First-principles data

BaSrZrTiO₆ (Pmm2, #25), +0.75% [001] uniaxial strain / rigid-ion Morse (force field) (remark: doubtful) / total energy per atom referenced to zero strain 0.628 meV per atom / uniaxial normal stress (compression negative) 1.957 GPa